compound	symmetry	system	functional	remark	result
Fe₂Co₃Ni₂	I4mm	+1.2% axial strain in the [110] direction	GGA-PBE	-	lattice constant a 2.486 Å; lattice constant c 25.30 Å; density 8.620 g/cm³; mean distance to the nearest neighbour 2.468 Å; shortest distance from Co to its first shell of neighbours 2.443 Å; longest distance from Co to its first shell of neighbours 2.581 Å
InGa3Se4	P3m1	-1.5% biaxial strain in the (0001) plane, other dimensions held	PBE+D3(BJ)	without LO-TO splitting	highest zone-center phonon frequency 304 cm⁻¹
Cd₂ZnSTe₂	Imm2	ε_biax = +2% in the (001) plane	DFT-LDA	-	lattice constant a 4.318 Å; lattice constant b 4.379 Å; lattice constant c 17.57 Å; density 5.773 g/cm³; mean distance to the nearest neighbour 2.573 Å; shortest distance from Cd to its first shell of neighbours 2.541 Å
Ni₃Cu₅	P2/m	ε_biax = +1.5% in the (010) plane	SevenNet-0 (machine-learned potential)	-	volume 12 Å³ per atom